Simulation summary

r2SCAN+rVV10 run on α-cristobalite SiO₂(101) surface with 4.9 NH₂ groups per nm², surface O atom (bonded to 2 Si; 1.4 Å below the surface's top heavy atom; one of 4 alike) (remark: one of several forms of this termination; the surface is metastable, as it has a lower form) finished: O–Si bond length = 1.62 Å